r2SCAN with semicore states run on In2O3 in the amorphous state, O atom (bonded to 4 In at 2.11 to 2.22 Å), defect-free, quenched sample 1 (remark: such values missed their lab check; a learned potential made the glass) finished: oxygen-17 quadrupolar coupling C_Q = 1.97 MHz
DFT (r2SCAN) run on a-InGaZnO4 model prepared by cooling at 3 K/ps, O atom (bonded to 2 In and 1 Ga; 2.94 Å from the defect) at an O vacancy holding one H (charge +1; as H on metal; the missing O was bonded to 3 In and 1 Zn; nearest metals Zn at 2.0 Å, In at 2.0 Å, In at 2.7 Å, In at 3.1 Å and Ga at 3.3 Å) (remark: such values missed their lab check; a learned potential made the glass) finished: oxygen-17 quadrupolar coupling C_Q = 5.48 MHz, EFG asymmetry parameter η = 0.10
r2SCAN with semicore states run on gallium zinc oxide (amorphous, 1 Ga per 1 Zn), O atom (bonded to 3 Ga at 1.85 to 2.03 Å), defect-free, quenched sample 1 (remark: such values missed their lab check; a learned potential made the glass) finished: oxygen-17 quadrupolar coupling C_Q = 4.92 MHz
DFT (r2SCAN) run on In-Ga-Zn oxide (amorphous, 3:1:1 metal atomic ratio), O atom (bonded to 4 In; 3.51 Å from the defect) at interstitial H (charge -1; as a hydroxyl; nearest metals In at 2.5 Å, Zn at 2.7 Å, In at 2.7 Å, In at 2.8 Å and In at 3.1 Å) (remark: such values missed their lab check; a learned potential made the glass; it may ionize in a larger cell; metals trap two of the electrons, and in HSE06 such forms are almost never as stable as charge +1; includes a lasting rearrangement of the glass) finished: oxygen-17 quadrupolar coupling C_Q = -2.81 MHz, EFG asymmetry parameter η = 0.89
DFT (r2SCAN) run on indium gallium oxide (amorphous, 3 In per 1 Ga), O atom (bonded to 2 In and 1 Ga; 2.83 Å from the defect) at an O vacancy holding two H (charge +2; as one H on metal and a hydroxyl; the missing O was bonded to 2 In and 2 Ga; nearest metals Ga at 2.0 Å, In at 2.2 Å, Ga at 2.2 Å, In at 2.7 Å and Ga at 3.4 Å) (remark: such values missed their lab check; a learned potential made the glass) finished: oxygen-17 quadrupolar coupling C_Q = 5.70 MHz, EFG asymmetry parameter η = 0.26
HSE06 on r2SCAN geometries run on indium zinc oxide (amorphous, 1 In per 1 Zn), O atom (bonded to 3 In and 1 Zn at 2.13 to 2.24 Å), defect-free, quenched sample 3 (remark: such values missed their lab check; a learned potential made the glass) finished: oxygen-17 quadrupolar coupling C_Q = -2.01 MHz
LAK on r2SCAN geometries run on amorphous In-Ga-Zn oxide (In:Ga:Zn = 2:2:1), O atom (bonded to 1 In, 1 Ga and 1 Zn at 1.80 to 2.13 Å), defect-free, quenched sample 6 (remark: such values missed their lab check; a learned potential made the glass) finished: oxygen-17 quadrupolar coupling C_Q = 4.64 MHz
HSE06 on r2SCAN geometries run on indium gallium oxide (amorphous, 1 In per 1 Ga), O atom (bonded to 2 In and 1 Ga at 1.91 to 2.04 Å), defect-free, quenched sample 3 (remark: such values missed their lab check; a learned potential made the glass) finished: oxygen-17 quadrupolar coupling C_Q = 4.18 MHz
DFT (r2SCAN) run on In-Ga-Zn oxide (amorphous, 1:4:1 metal atomic ratio), O atom (bonded to 2 Ga and 1 Zn; 3.04 Å from the defect) at an O vacancy holding two H (charge 0; as two H on metals; the missing O was bonded to 3 Ga; nearest metals Ga at 1.8 Å, Ga at 2.0 Å, Ga at 2.4 Å, Ga at 2.8 Å and Zn at 3.2 Å) (remark: such values missed their lab check; a learned potential made the glass) finished: oxygen-17 quadrupolar coupling C_Q = 5.15 MHz, EFG asymmetry parameter η = 0.70
r2SCAN with semicore states run on amorphous In-Ga-Zn oxide (In:Ga:Zn = 4:2:3), O atom (bonded to 2 In and 1 Ga at 1.84 to 2.13 Å), defect-free, quenched sample 1 (remark: such values missed their lab check; a learned potential made the glass) finished: oxygen-17 quadrupolar coupling C_Q = 4.69 MHz
LAK on r2SCAN geometries run on indium zinc oxide (amorphous, 1 In per 3 Zn), O atom (bonded to 2 In and 1 Zn at 2.08 to 2.14 Å), defect-free, quenched sample 4 (remark: such values missed their lab check; a learned potential made the glass) finished: oxygen-17 quadrupolar coupling C_Q = 4.04 MHz
LAK on r2SCAN geometries run on amorphous In-Ga-Zn oxide (In:Ga:Zn = 2:1:1), O atom (bonded to 1 In and 2 Zn; to 1 In and 3 Zn without the defect; 3.56 Å from the defect) at an O vacancy (charge +2; the missing O was bonded to 2 In and 1 Ga; nearest metals In at 2.2 Å, Ga at 2.9 Å, Zn at 3.2 Å, In at 3.4 Å and Ga at 3.8 Å) (remark: such values missed their lab check; a learned potential made the glass) finished: oxygen-17 quadrupolar coupling C_Q = -3.52 MHz
DFT (r2SCAN) run on In-Ga-Zn oxide (amorphous, 1:2:1 metal atomic ratio), O atom (bonded to 2 In and 2 Ga; to 2 In and 1 Ga without the defect; 1.76 Å from the defect) at interstitial H (charge -1; as a hydroxyl; nearest metals In at 2.5 Å, In at 2.6 Å, In at 2.6 Å, Ga at 2.9 Å and In at 3.0 Å) (remark: such values missed their lab check; a learned potential made the glass; it may ionize in a larger cell; metals trap two of the electrons, and in HSE06 such forms are almost never as stable as charge +1; includes a lasting rearrangement of the glass; the sign means little, as η is near 1) finished: oxygen-17 quadrupolar coupling C_Q = 2.02 MHz, EFG asymmetry parameter η = 0.96
DFT (r2SCAN) run on In-Ga-Zn oxide (amorphous, 1:1:4 metal atomic ratio), O atom (bonded to 2 Ga and 1 Zn; to 2 Ga and 2 Zn without the defect; 3.86 Å from the defect) at an O vacancy holding one H (charge +1; as H on metal; the missing O was bonded to 1 In and 2 Zn; nearest metals Zn at 1.8 Å, In at 2.0 Å, Zn at 3.0 Å, Zn at 3.1 Å and Ga at 3.1 Å) (remark: such values missed their lab check; a learned potential made the glass) finished: oxygen-17 quadrupolar coupling C_Q = 5.46 MHz, EFG asymmetry parameter η = 0.37
HSE06 on r2SCAN geometries run on gallium zinc oxide (amorphous, 5 Ga per 1 Zn), O atom (bonded to 2 Ga and 1 Zn at 1.84 to 2.10 Å), defect-free, quenched sample 2 (remark: such values missed their lab check; a learned potential made the glass) finished: oxygen-17 quadrupolar coupling C_Q = 5.25 MHz
DFT (r2SCAN) run on indium zinc oxide (amorphous, 5 In per 1 Zn), O atom (bonded to 3 In and 1 Zn; to 2 In and 1 Zn without the defect; 3.51 Å from the defect) at interstitial H (charge -1; as H on metal; nearest metals In at 1.9 Å, In at 2.3 Å, Zn at 2.6 Å, Zn at 2.9 Å and In at 3.2 Å) (remark: such values missed their lab check; a learned potential made the glass; usually not the lowest form at this charge) finished: oxygen-17 quadrupolar coupling C_Q = -1.75 MHz, EFG asymmetry parameter η = 0.88